Crystal, Symmetry, Case, Functional, Formation energy [eV]
Ge9Si2C, P3m1, "neutral Ge vacancy (site 2 of 9), 48-atom cell, from the pure elements", DFT-PBEsol, 2.48